Computed values

Task: estimate the r2SCAN+rVV10 result for the etch step (*Br)2(*O)3AlBr → the surface without it + AlBr3(g) (AlBr3 leaving; once the site has reacted with 3 HBr) on clean α-Al2O3(0001) surface (1.37 nm² surface cell) (remark: not checked against measurements; other bonds change too; the products lie above the transition state; the saddle covers only part of the step).
Answer: overall barrier (largest rise from any state to a later one, desorption included) 5.86 eV

Q: What does DFT-PBEsol give for randomly distributed substitutional Cl on C sites in WC (P-6m2, no. 187) (defect-to-lattice-site ratio 11.8:100, corresponding to 24% of the carbon positions)?
A: The density is 14.8 g/cm³ and the volume change from the perfect crystal with as many sites (uncertain by 0.5 points or more) is 10.0 %.

Task: estimate the CCSD(T)//ωB97X-D3(BJ) result for the gas-phase EI fragmentation pathway WO(NH2) + e⁻ → [WO]⁺ + NH2 + 2e⁻ (remark: not checked against measurements).
Answer: thermochemical threshold energy at 0 K 11.73 eV

Q: What does rev-vdW-DF2//r2SCAN+rVV10 give for HfI4 adsorbed on a full inhibitor layer of butanal (bound by butanal → C4H7O* + ½ H2; 3.8 per nm²) on bare Ru(0001) (1.57 nm² cell) (remark: not checked against measurements; it binds more strongly between the inhibitors)?
A: The molecular adsorption energy (negative if bound) is -0.54 eV.

Q: What does HSE06 (relaxed in HSE06) give for F occupying the oxygen site in a-InGaZnO4 cooled from the melt at 270 K/ps (parent site O, CN = 3: Ga 1.82 Å, In 2.13 Å, In 2.18 Å, Fermi level: CBM, references: ½F2, ½O2) (remark: a learned potential made the glass; not checked against measurements; one site in one model)?
A: The formation energy (charge +1) is -1.16 eV and the formation energy (charge -1) is -0.19 eV.

Task: estimate the transition-state theory on HSE06-D3(BJ)//r2SCAN+rVV10 result for the reaction O-H* + Ru(dmpd)2 → O-Ru(dmpd)* + Hdmpd (Ru(dmpd)2 = bis(2,4-dimethylpentadienyl)ruthenium) on native oxide of molybdenum, modeled as amorphous MoO3 with 4.1 OH per nm² (surface cell area 1.46 nm², p = 10 Pa) (remark: r2SCAN+rVV10 missed its lab check on sticking probabilities; a structure isn't fully relaxed; an upper limit; from a constrained structure, not a true saddle; includes a surface proton's move; its electronic state is in doubt; one patch of a glass that a learned potential made; with estimated vibrations).
Answer: Arrhenius activation energy of the reaction from the adsorbed state (250 °C) 1.69 eV and log10 of the rate constant of the reaction from the adsorbed state in s⁻¹ (250 °C) -3.7

Q: What does ωB97M-V/SMD//B3LYP-D4 give for the Si–H bond-breaking reaction of the model silicon cluster Si(SiH3)2(OH)-H with water in the aqueous phase (associative pathway in pure water, 3 extra explicit H2O) (remark: this method missed its lab check)?
A: The electronic energy of the reactant complex relative to the separated reactants is -33.3 kJ/mol, the electronic energy of the first transition state relative to the separated reactants (Si-O forms and 2 H transfers) is 45.6 kJ/mol, the electronic energy of the intermediate relative to the separated reactants (adduct) is 37.8 kJ/mol, the electronic energy of the second transition state relative to the separated reactants (Si-H breaks and H transfer) is 61.2 kJ/mol and the electronic energy of the product complex relative to the separated reactants is -80.2 kJ/mol.

Task: estimate the scalar-relativistic CCSD(T) result for an isolated O⁰–Cl⁰ atom pair (lowest state found, E(AB) − E(A) − E(B)) (remark: not checked against measurements).
Answer: interaction energy (0.1 Å apart) 10139.8 eV, interaction energy (0.125 Å apart) 7123.9 eV, interaction energy (0.15 Å apart) 5268.1 eV, interaction energy (0.2 Å apart) 3143.7 eV, interaction energy (0.25 Å apart) 1991.5 eV and interaction energy (0.3 Å apart) 1317.1 eV

Q: What does rev-vdW-DF2 give for the reaction SiClF2* → SiF2* + Cl* on Ni-terminated δ-Ni2Si(100) (axes b < a < c) (remark: this method missed its lab check)?
A: The activation barrier from the adsorbed reactant is 0.43 eV.

Task: estimate the DFT-HSE06 result for the P-vacancy pair (P_Si–V_N) in β-Si3N4 (charge +1, spin 1/2, on the N site with 3 Si at a mean 1.74 Å, about C1 symmetry, nucleus: Si with 3 N at 1.72 to 1.75 Å, 3.1 Å from the atom with the most spin) (remark: this charge is never the stable one; the isotropic part lacks core polarization).
Answer: principal ²⁹Si hyperfine value (smallest in size) -115 MHz, principal ²⁹Si hyperfine value (middle in size) -117 MHz and principal ²⁹Si hyperfine value (largest in size) -158 MHz

Q: What does rev-vdW-DF2//r2SCAN+rVV10 give for the reaction InMe3 → InCH3* + CH3* + CH3* (in which further bonds part too; InMe3 = trimethylindium) on Mo (110), bare (1.12 nm² supercell) (remark: not checked against measurements; other bonds change too)?
A: The reaction energy (from the separated reactants to the adsorbed products) is -4.00 eV.

Q: What does r2SCAN ΔSCF on r2SCAN+rVV10 geometries give for a Cl atom (bonded to Si, and to Ru of the surface; one of 2 alike) of intact adsorbed SiMe2Cl2 on bare, unpassivated (110) RuAl (coverage = 1.00/nm2) (remark: not checked against measurements; at best metastable, as a reacted form is lower)?
A: The core-level Cl 2p3/2 binding-energy shift (relative to Cl bonded to Si in gaseous SiMe2Cl2, after adding the adsorbate-free surface's work function) is -0.62 eV, the initial-state part of the Cl 2p3/2 shift (relative to Cl bonded to Si in gaseous SiMe2Cl2, after adding the adsorbate-free surface's work function) is 1.76 eV and the final-state (screening) part of the Cl 2p3/2 shift (relative to Cl bonded to Si in gaseous SiMe2Cl2, after adding the adsorbate-free surface's work function) is -2.38 eV.

Q: What does ωB97M-V//r2SCAN+rVV10 give for the reaction Ti(hfac)3* + Hhfac(g) → Ti(hfac)4* + H* (on O) at a top Ti atom (originally bonded to 5 O) on clean (110) facet of rutile-structured TiO2 (1.15 nm² surface cell) (remark: not checked against measurements; a state may be metastable; crowded by its periodic images; sensitive to the slab's thickness)?
A: The reaction energy of the ligand's uptake is -0.57 eV.

Task: estimate the LC-ωPBE-D3(BJ)/SMD//B3LYP-D4 with no outer waters result for [Fe(H2O)6]²⁺(aq) + C3H4N2(aq) ⇌ [Fe(C3H4N2)(H2O)5]²⁺(aq) + H2O (ligand, in any protonation state: imidazole) (remark: the same calculation in ωB97M-V/SMD missed its lab check; the method's mean absolute error on like measurements is 8.8 log units).
Answer: log10 of the binding constant at 25 °C 3.8

Task: estimate the r2SCAN+rVV10 result for near-interface Si dangling bond (back bonds: 2 Si, 1 O) in a HfO2/SiO2/Si(001) stack (0.5 Å into the Si from interface 4, the lower (001) face of Si against SiO2, total charge 0, reaction: Si-H + H′2 → Si-H′ + HH′) (remark: one path at one site in one model; the reactants have a lower arrangement; the same calculation in HSE06 missed its lab check).
Answer: energy of the initial state relative to the neutral passivated site alone and H2 in the gas 0.42 eV

Task: estimate the r2SCAN+rVV10//rev-vdW-DF2 result for the reaction SiH2Cl2* → SiHCl2* + H* on Cu(111) (remark: not checked against measurements).
Answer: reaction energy (each species adsorbed separately) -0.42 eV

Q: What does LAK on r2SCAN geometries give for an O atom (bonded to 2 In and 1 Ga; 3.19 Å from the defect) at an O vacancy holding two H (charge +2; as one H on metal and a hydroxyl; the missing O was bonded to 1 In and 2 Ga; nearest metals Ga at 2.0 Å, In at 2.0 Å, Ga at 2.5 Å, Zn at 3.5 Å and Ga at 3.5 Å) in amorphous oxide with a metal composition of In:Ga:Zn = 2:3:1 (remark: such values missed their lab check; a learned potential made the glass)?
A: The quadrupole coupling C_Q of ¹⁷O is 4.69 MHz.

Task: estimate the BEEF-vdW on rescaled rev-vdW-DF2 geometries result for O_Ti defect at a depth of 0.6 Å in Si/Ti-terminated C54-TiSi2(131) (shortest axis a, longest axis c, oxygen relaxes out of the lattice site) (remark: the same calculation in rev-vdW-DF2 missed its lab check on pure metals; metastable, as the impurity lies lower away from the site).
Answer: substitution energy (O taken from gaseous H2O minus H2, Ti returned to solid Ti) 1.33 eV and segregation energy (from the like site 4.6 Å deep, negative if this site is favored) -2.28 eV

Task: estimate the ωB97X-D3(BJ) result for the homogeneous gas reaction WCl5 + H → WCl4 + HCl (abstraction by H).
Answer: reaction entropy at 298 K and 1 bar 45.8 J/(mol K) and zero-point contribution to the reaction enthalpy 13.1 kJ/mol

Q: What does r2SCAN+rVV10 give for a free-standing (-111) film of 5 cation layers cut from monoclinic (P21/c) Hf0.5Zr0.5O2 (Hf and Zr in alternate planes, with 1 HCl taken up on each face per 44 Å² cell) (remark: not checked against measurements; sensitive to the arrangement of H; the k-mesh can miss a band edge)?
A: The electron affinity (from the bulk band edge, mean of both faces) is 3.10 eV.

Task: estimate the r2SCAN ΔSCF on HSE06 geometries result for a Si atom (bonded to 4 C at 1.78 to 1.92 Å; 1.8 Å from the defect's centre; 1.4 Å into the 4H-SiC from the interface at the C face (000-1) of 4H-SiC) at a C dangling bond (backed by three Si) (charge -1; 0.9 Å into the 4H-SiC from the interface at the C face (000-1) of 4H-SiC) in a stack of 4H-SiC with SiO2 films on its polar faces (model 4) (remark: atoms' shifts narrowly missed their lab check; one small model of the interface; the frozen core made Si's shifts 12% too large in test molecules).
Answer: core-level Si 2p binding-energy shift (relative to the same atom without the defect) -0.98 eV

Q: What does DFT (LDA) give for gallium and tantalum co-doped ZrO2, monoclinic P21/c polymorph, 3.12% and 3.12% of cation sites respectively (cell and ions relaxed to zero stress, single Zr30GaTaO64 SQS cell) (remark: not checked against measurements)?
A: The theoretical band gap (counting any defect levels) is 3.49 eV.

Task: estimate the r2SCAN-D4/SMD//B3LYP-D4 result for the aqueous cleavage of the Si-H bond of Si(OSiH3)2(SiH3)-H (a cluster model of silicon's native oxide) by water (associative pathway in pure water, 3 extra explicit H2O) (remark: this method missed its lab check).
Answer: Gibbs energy barrier at 25 °C (largest rise from the reactants or any minimum reached first) 73.0 kJ/mol and log10 of the Eyring rate per bond in s⁻¹ (25 °C, in pure water) 0.0

Task: estimate the DFT-r2SCAN result for a Ga atom (neighbours O at 1.81, 1.84, 1.86 and 1.87 Å; nearest metal Ga at 3.05 Å; 2.39 Å from the defect) at interstitial H (charge 0; as H on metal; nearest metals Ga at 2.0 Å, Ga at 2.4 Å, Ga at 2.9 Å, Ga at 3.0 Å and Ga at 3.0 Å) in a-GaZnO (Ga:Zn = 5:1) (remark: a learned potential made the glass; this method's Ga and In couplings were 30 to 70% too small in two measured radicals; the isotropic part lacks core polarization; this form is never the stable one in HSE06).
Answer: isotropic ⁶⁹Ga hyperfine coupling -38.1 MHz, principal ⁶⁹Ga hyperfine value (smallest in size) -36.7 MHz, principal ⁶⁹Ga hyperfine value (middle in size) -38.2 MHz and principal ⁶⁹Ga hyperfine value (largest in size) -39.4 MHz